Computed values

Compound, Symmetry, Method, Theoretical min. direct gap [eV]
Zn2PN3, Cmc2_1, HSE06+D3, 5.15